Simulation summary

## rock salt CdSe
DFT (LDA) results
bulk elastic modulus: 80 GPa
measured: bulk modulus 74 GPa (6-coordinate, high-pressure phase)

## GaO (space group P41212)
DFT-PBEsol results
electron effective mass m*: 0.76 m0

## Ba2SrSn2O7 (space group I4/mmm)
hybrid DFT (HSE06) results
theoretical lowest direct bandgap: 4.183 eV

## Mg₂Ta₂O₇ (space group C2/m)
DFT-PBEsol results
formation energy per atom: -2.86 eV/atom

## Ca₃In₂O₆ (space group I4/mmm), at 12 GPa
DFT-PBEsol results
volume: 13.2 Å3/atom

## La3Cu4Sn4 (space group I-43m)
DFT-PBEsol results
density of states within about 0.4 eV of the Fermi energy: 0.622 states/eV per atom

## SnS₂ (space group R3̄m)
r²SCAN+D3(BJ) results
theoretical VBM–CBM gap: 1.40 eV
measured: SnS2 (P-3m1): band gap 2.2 eV (298 K, direct)

## Sr₂MnO₃ (space group C2/c), +2% biaxial strain in the (001) plane
PET-OMat-S (machine-learned potential) results
remark: not the ground state
volume: 16.9 Å3/atom

## IrRhPt₄Al₈ (space group P2/m)
PET-OMat-S (machine-learned potential) results
volume: 15.4 Å3/atom

## AgBGeO4 (space group I-4)
HSE06+BSE results
Eb^exc of the direct-exciton ground state: 0.802 eV
R at 589 nm: 8.814 %
RI at 589 nm: 1.845

## Sr2AuPd3Ga4 (space group P-4m2)
PET-OMat-S (machine-learned potential) results
polycrystalline shear modulus in the Voigt-Reuss-Hill approximation: 15.29 GPa
isotropic Young's modulus in the Voigt–Reuss–Hill (VRH) scheme: 42.86 GPa
c11: 106.7 GPa
c12: 37.52 GPa
c13: 69.57 GPa
c33: 93.53 GPa

## Mn₃Fe₃Co₂Ni₄ (space group P2/m)
DFT-PBEsol results
density of states within about 0.4 eV of the Fermi energy: 0.861 states/eV per atom
near-EF spin polarization: -24.77 %
maximum local spin moment: 3.154 Bohr magnetons

## Ga₂SSeTe (space group Cm)
vdW-DF2 results
lowest q = 0 optical phonon frequency ν_opt (minus sign if imaginary): 48.28 1/cm

## InSnCu₂ (space group P3̄m1), P-3m1 order with 50% unlike pairs
r²SCAN+SOC results
density of states within about 0.4 eV of the Fermi energy: 0.327 states/eV per atom

## Tl₂FeF₅ (space group P4/mmm)
mBEEF results
maximum local spin moment: 4.233 Bohr magnetons

## K₃BP₂ (space group C2/c)
hybrid DFT (HSE06) results
formation energy per atom: -0.44 eV/atom

## VRu₂WN₄ (space group P3m1)
TASK results
density of states within about 0.2 eV of the Fermi energy: 0.659 states/eV per atom

## Ni2B3 (space group P63/mmc)
MACE-MPA-0 (machine-learned potential) results
remark: doubtful: it relaxed to a cell whose proportions differ from the given one's by over 8%
c44: 129.0 GPa
Voigt-Reuss-Hill Poisson ratio ν_VRH: 0.374
polycrystalline longitudinal sound velocity: 6.210 km s⁻¹
transverse wave speed cT in a polycrystalline solid: 2.784 km s⁻¹
elastic Debye temperature θD: 462.8 K

## ScHf₄Tl₅ (space group P4/mmm)
DFT-PBEsol results
theoretical VBM–CBM gap: 0.00 eV

## CrAl (space group Fd3̄m), +3% biaxial strain in the (110) plane
DFT-PBEsol results
average of the two in-plane principal stresses (tension taken as positive): 6.720 GPa

## ordered GaAs₀.₈₇₅Sb₀.₁₂₅ (space group I4̄2m)
DFT-PBEsol results
volume: 23.4 Å3/atom

## Li₂AgIn (space group F4̄3m)
DFT (r2SCAN) results
density of states within about 0.2 eV of the Fermi energy: 0.309 states/eV per atom
mean magnitude of the group velocity on the Fermi surface: 10.83 10⁵ m/s

## Mn₂NiZn₃ (space group P4/mmm)
LAK results
magnetic moment: 1.24 μB per atom

## SrSnTi₂O₆ (space group R3)
DD-r²SCANH results
theoretical lowest direct bandgap: 3.755 eV